Compound & Space group & Theory & Result \\
\hline
Pt$_{3}$Sn & #194 & r2SCAN & states at the Fermi level per eV per atom of its element (Pt 5d) 0.49; states at the Fermi level per eV per atom of its element (Sn 5s) 0.062; states at the Fermi level per eV per atom of its element (Sn 5p) 0.20 \\
ordered Sc$_{3}$PTe$_{0.5}$Se$_{1.5}$ & #12 & r2SCAN & states at the Fermi level per eV per atom of its element (Sc 3d) 0.62; states at the Fermi level per eV per atom of its element (P 3p) 0.024; states at the Fermi level per eV per atom of its element (Te 5s) 0.003; states at the Fermi level per eV per atom of its element (Te 5p) 0.048; states at the Fermi level per eV per atom of its element (Se 4p) 0.040 \\
Ir8PdZnB6 & Pmmm & r2SCAN & states at the Fermi level per eV per atom of its element (Ir 5d) 0.48; states at the Fermi level per eV per atom of its element (Pd 4d) 1.00; states at the Fermi level per eV per atom of its element (Zn 3d) 0.012; states at the Fermi level per eV per atom of its element (B 2p) 0.11 \\
Ba3Ag2As4 & C2/m & r2SCAN+rVV10 & states at the Fermi level per eV per atom of its element (Ba 5d) 0.049; states at the Fermi level per eV per atom of its element (Ag 4d) 0.024; states at the Fermi level per eV per atom of its element (As 4s) 0.011; states at the Fermi level per eV per atom of its element (As 4p) 0.14 \\
V$_{5}$Rh$_{6}$Ge & #71 & r2SCAN & states at the Fermi level per eV per atom of its element (V 3d) 0.52; states at the Fermi level per eV per atom of its element (Rh 4d) 0.19; states at the Fermi level per eV per atom of its element (Ge 4s) 0.017; states at the Fermi level per eV per atom of its element (Ge 4p) 0.072 \\
Y$_{3}$Au$_{5}$Al$_{6}$ & #59 & r2SCAN & states at the Fermi level per eV per atom of its element (Y 4d) 0.74; states at the Fermi level per eV per atom of its element (Au 5d) 0.10; states at the Fermi level per eV per atom of its element (Al 3p) 0.30 \\
Rh2GaSn & P4/mmm & r2SCAN & states at the Fermi level per eV per atom of its element (Rh 4d) 0.48; states at the Fermi level per eV per atom of its element (Ga 4s) 0.026; states at the Fermi level per eV per atom of its element (Ga 4p) 0.12; states at the Fermi level per eV per atom of its element (Sn 5s) 0.030; states at the Fermi level per eV per atom of its element (Sn 5p) 0.21 \\
BaPt$_{2}$Ga$_{2}$ & #129 & r2SCAN & states at the Fermi level per eV per atom of its element (Ba 5d) 0.43; states at the Fermi level per eV per atom of its element (Pt 5d) 0.31; states at the Fermi level per eV per atom of its element (Ga 4s) 0.081; states at the Fermi level per eV per atom of its element (Ga 4p) 0.48 \\
SrPdSn & #189 & r2SCAN & states at the Fermi level per eV per atom of its element (Sr 4d) 0.42; states at the Fermi level per eV per atom of its element (Pd 4d) 0.19; states at the Fermi level per eV per atom of its element (Sn 5s) 0.036; states at the Fermi level per eV per atom of its element (Sn 5p) 0.54 \\
MgNi$_{6}$Sb & #25 & r2SCAN & states at the Fermi level per eV per atom of its element (Ni 3d) 0.76; states at the Fermi level per eV per atom of its element (Sb 5s) 0.040; states at the Fermi level per eV per atom of its element (Sb 5p) 0.21 \\
Cr4Al11 & P-1 & r2SCAN & states at the Fermi level per eV per atom of its element (Cr 3d) 0.73; states at the Fermi level per eV per atom of its element (Al 3p) 0.13 \\
La$_{2}$MgPd$_{3}$P$_{4}$ & #115 & r2SCAN & states at the Fermi level per eV per atom of its element (La 5d) 0.23; states at the Fermi level per eV per atom of its element (La 4f) 0.10; states at the Fermi level per eV per atom of its element (Pd 4d) 0.29; states at the Fermi level per eV per atom of its element (P 3p) 0.32 \\